Calculated properties

## NiTlCsBr$_6$ (P312)
r2SCAN+U+rVV10 results
electron effective mass: 1.30 m₀

## CdCu$_2$I$_2$Br$_2$ (P2)
r2SCAN+rVV10 results
electron effective mass: 0.26 m₀